First-principles data

Cu1 Ge3 Sr2 (Fmmm, No. 69) was studied in r2SCAN, where its optical absorption per unit volume of a small spherical particle in water between 400 and 700 nm equals 11 μm²/μm³ and its optical absorption per unit volume of a small spherical particle in water between 700 and 1350 nm equals 5.4 μm²/μm³.

Hf1 N1 Sc1 Zr2 (P4/mmm, No. 123) was studied in r2SCAN, where its optical absorption per unit volume of a small spherical particle in water between 400 and 700 nm equals 15 μm²/μm³ and its optical absorption per unit volume of a small spherical particle in water between 700 and 1350 nm equals 7.1 μm²/μm³.